Relaxed structures from a DFT study of interstitial Mo in GaAl7N8 (Cm)

They can include metastable forms and reference structures, such as a clean host or a free molecule. Learned potentials proposed many of the starting structures, and made any amorphous part.

A periodic cell (Al28Ga4MoN32, charge -4), relaxed in DD-RSH-CAM with forces of up to 0.10 eV/Å left:
65
Lattice="-5.0094 -6.2314 -5.3961 5.0094 -6.2314 5.3961 -5.0098 -6.2314 5.3975" pbc="T T T"
Al -4.988 -8.013 -2.592
Al -2.458 -3.129 -1.868
N -3.982 -9.447 -1.82
Al -2.113 -9.377 -1.775
N -4.423 -6.321 -1.813
Al -2.547 -6.206 -1.829
Mo -6.182 -9.92 -1.488
Al -5.139 -12.071 -0.228
N -1.922 -3.109 -0.052
Al -5.005 -6.358 -0.04
N -1.93 -6.158 -0.012
N -1.768 -9.337 0.131
Al -0.007 -3.183 0.071
Ga 0.052 -0.083 0.071
Ga -4.694 -9.311 0.19
Al -7.485 -10.89 0.741
Al -2.621 -4.621 0.87
N 0.585 -10.978 0.996
Al -2.336 -10.925 0.953
N -4.168 -7.654 1.046
Al -2.327 -7.742 0.968
N 0.54 -7.718 1.001
N 0.561 -1.691 0.988
N -4.15 -11 1.069
Al -5.185 -13.844 2.539
N -2.03 -13.996 2.647
N -6.879 -10.901 2.637
N -6.992 -13.932 2.677
Al 0.033 -10.963 2.743
Al -4.964 -10.899 2.7
Al -4.924 -7.813 2.727
Al 0.447 -4.817 2.652
N -2.867 -4.47 2.659
N -1.836 -10.883 2.79
Al 0.057 -7.774 2.763
N -1.832 -7.725 2.789
Al -3.21 -15.268 3.375
N -4.992 -15.445 3.495
N 0.664 -9.38 3.525
N -4.405 -12.466 3.56
Al -2.498 -12.453 3.579
N -4.387 -9.368 3.642
Al -2.484 -9.309 3.625
N 0.892 -6.389 3.608
N -4.418 -6.314 3.646
Al 2.709 -6.312 3.572
Al -2.447 -6.069 3.646
N -2.877 -15.516 5.179
N -1.887 -12.539 5.354
Ga -5.002 -12.439 5.392
N -1.937 -9.352 5.404
Ga -0.007 -9.291 5.352
N 3.149 -6.248 5.395
Al -4.821 -15.576 5.466
N -2.012 -6.371 5.475
N 0.486 -10.971 6.112
Al -2.551 -14.058 6.222
N -4.204 -10.925 6.206
Al 2.453 -7.751 6.237
Al -2.341 -10.96 6.257
Al -2.587 -7.857 6.338
N 0.582 -7.716 6.254
N -1.797 -14.109 7.987
N -1.77 -11.025 8.034
Al 0.19 -10.972 8.019

A periodic cell (Al28Ga4MoN32, charge +4), relaxed in DD-RSH-CAM with forces of up to 0.15 eV/Å left:
65
Lattice="-5.0094 -6.2314 -5.3961 5.0094 -6.2314 5.3961 -5.0098 -6.2314 5.3975" pbc="T T T"
Al -5.054 -7.79 -2.678
N -4.325 -9.407 -1.897
N -4.381 -6.275 -1.849
Al -2.508 -6.237 -1.819
Al -2.344 -9.319 -1.574
Al -0.233 -3.006 -0.18
Al -4.864 -6.419 -0.085
Al -4.97 -12.451 0.044
N -1.943 -12.483 0.025
Ga -0.01 -12.456 0.024
N -6.871 -12.387 -0.021
N -6.943 -9.353 0.003
Ga -0.086 -6.356 -0.039
N -2.026 -6.261 0.018
N -2.051 -3.122 -0.004
Ga -5.006 -9.398 0.063
N -1.84 -9.367 0.144
Al 0.052 -9.366 0.091
N -4.363 -10.955 0.948
Al -7.499 -10.887 0.926
N -4.346 -7.838 0.936
Al -2.572 -4.7 0.906
N 0.684 -1.716 0.942
Al -2.48 -10.933 0.982
N 0.634 -10.918 0.956
Al -2.48 -7.824 0.994
N 0.629 -7.805 0.958
N 0.329 -4.646 0.954
N -6.928 -14.074 2.706
Al -5.004 -14.033 2.739
N -1.912 -14.048 2.702
N -6.9 -10.922 2.711
Al -5.008 -10.931 2.711
Al -0.011 -10.933 2.721
Al -5.024 -7.802 2.682
Al -0.014 -7.806 2.722
N -2.049 -4.686 2.721
N -1.902 -10.923 2.771
N -1.906 -7.806 2.775
Al -0.236 -4.791 2.937
N 0.601 -9.365 3.544
Al 2.477 -9.358 3.542
Al -2.549 -15.555 3.633
N -4.394 -12.477 3.598
Al -2.487 -12.486 3.623
N -4.443 -9.357 3.589
Al -2.54 -9.371 3.622
N -4.42 -6.274 3.599
Al -2.548 -6.272 3.626
N 0.582 -6.262 3.639
Al 2.482 -6.254 3.617
N -4.441 -15.567 3.664
N -1.767 -12.582 5.356
Ga 0.112 -9.258 5.355
N -1.957 -9.354 5.488
Al -1.515 -11.052 6.239
Al -2.482 -14.022 6.314
N 0.432 -10.984 6.32
Al 2.468 -7.777 6.334
Al -2.361 -7.625 6.268
N 0.585 -7.746 6.362
Mo -3.451 -9.82 6.968
N -1.904 -14.012 8.108
N -1.899 -10.859 8.106
Al 0.094 -10.906 8.23

A periodic cell (Al28Ga4MoN32, charge +3, net moment 1 μB), relaxed in DD-RSH-CAM with forces of up to 0.12 eV/Å left:
65
Lattice="-5.0094 -6.2314 -5.3961 5.0094 -6.2314 5.3961 -5.0098 -6.2314 5.3975" pbc="T T T"
Al -4.901 -7.598 -2.564
N -4.483 -9.345 -1.904
Al -2.537 -9.345 -1.78
Al -2.506 -6.177 -1.761
N -4.403 -6.124 -1.707
N -1.989 -12.462 0.023
Ga -0.045 -12.452 0.014
N -6.969 -12.427 0.004
Al -5.087 -12.446 0.042
N -7.006 -9.345 0.019
Ga -5.07 -9.345 0.016
N -1.958 -9.345 0.009
Al -0.048 -9.345 0.036
N -1.989 -6.229 0.023
Ga -0.045 -6.238 0.014
N -2.191 -3.114 0.106
Al -7.555 -10.883 0.935
N -4.434 -10.936 0.908
Al -2.543 -10.894 0.894
N 0.579 -10.876 0.937
N -4.434 -7.755 0.908
Al -2.543 -7.796 0.894
N 0.579 -7.814 0.937
Al -2.734 -4.805 0.903
N 0.612 -4.643 0.977
N 0.612 -1.585 0.977
Mo -0.874 -3.114 1.523
N -1.908 -14.041 2.679
N -6.928 -10.879 2.731
Al -5.029 -10.898 2.694
N -1.898 -10.941 2.675
Al -0.017 -10.884 2.703
Al -5.029 -7.793 2.694
Al -0.017 -7.807 2.703
N -1.898 -7.749 2.675
N -1.908 -4.65 2.679
N -6.977 -13.996 2.761
Al -5.083 -14.013 2.773
Al 0.108 -4.861 2.833
Al -2.422 -9.345 3.429
N -4.326 -9.345 3.488
N -4.477 -15.577 3.627
N -4.42 -12.452 3.577
Al -2.532 -12.451 3.604
N 0.545 -9.345 3.591
Al 2.454 -9.345 3.611
Al 2.503 -6.281 3.635
N -4.42 -6.238 3.577
Al -2.532 -6.24 3.604
Al -2.609 -15.577 3.673
N 0.606 -6.335 3.689
Al -4.12 -9.345 5.263
N -1.959 -12.495 5.4
Al -0.078 -12.476 5.438
N -2.158 -9.345 5.384
Ga -0.07 -9.345 5.408
Al -2.546 -14.039 6.331
Al 2.276 -7.654 6.299
Al -2.451 -10.992 6.372
N 0.434 -10.941 6.368
Al -2.451 -7.698 6.372
N 0.434 -7.749 6.368
N -1.918 -14.043 8.128
N -1.968 -10.926 8.158
Al -0.074 -10.909 8.169

A periodic cell (Al28Ga4MoN32, charge +3, net moment 3 μB), relaxed in DD-RSH-CAM with forces of up to 0.11 eV/Å left:
65
Lattice="-5.0094 -6.2314 -5.3961 5.0094 -6.2314 5.3961 -5.0098 -6.2314 5.3975" pbc="T T T"
Al -4.87 -7.591 -2.539
N -4.472 -9.345 -1.894
Al -2.528 -9.345 -1.771
Al -2.498 -6.17 -1.758
N -4.396 -6.109 -1.701
N -1.993 -12.475 0.027
Ga -0.052 -12.461 0.011
N -6.973 -12.428 0.001
Al -5.09 -12.447 0.046
N -7.008 -9.345 0.021
Ga -5.073 -9.345 0.022
N -1.957 -9.345 0.015
Al -0.049 -9.345 0.042
N -1.993 -6.216 0.027
Ga -0.052 -6.229 0.011
N -2.225 -3.114 0.086
Al -7.559 -10.885 0.935
N -4.436 -10.935 0.905
Al -2.544 -10.905 0.892
N 0.575 -10.885 0.934
N -4.436 -7.756 0.905
Al -2.544 -7.785 0.892
N 0.575 -7.806 0.934
Al -2.742 -4.762 0.882
N 0.604 -4.631 0.973
N 0.604 -1.596 0.972
Mo -0.849 -3.114 1.592
N -1.9 -14.048 2.673
N -6.925 -10.882 2.723
Al -5.03 -10.902 2.69
N -1.899 -10.946 2.672
Al -0.017 -10.88 2.7
Al -5.03 -7.788 2.69
Al -0.017 -7.811 2.7
N -1.899 -7.744 2.672
N -1.9 -4.643 2.673
N -6.982 -13.996 2.764
Al -5.084 -14.01 2.772
Al 0.139 -4.868 2.857
Al -2.418 -9.345 3.421
N -4.327 -9.345 3.474
N -4.485 -15.577 3.63
N -4.42 -12.453 3.578
Al -2.534 -12.455 3.599
N 0.542 -9.345 3.584
Al 2.471 -9.345 3.621
Al 2.512 -6.289 3.638
N -4.42 -6.237 3.578
Al -2.534 -6.235 3.599
Al -2.621 -15.577 3.684
N 0.614 -6.35 3.695
Al -4.108 -9.345 5.244
N -1.963 -12.493 5.397
Al -0.08 -12.475 5.442
N -2.164 -9.345 5.38
Ga -0.056 -9.345 5.403
Al -2.549 -14.037 6.331
Al 2.268 -7.697 6.278
Al -2.448 -10.989 6.371
N 0.417 -10.942 6.369
Al -2.448 -7.701 6.371
N 0.417 -7.748 6.369
N -1.916 -14.04 8.119
N -1.973 -10.926 8.16
Al -0.075 -10.911 8.168
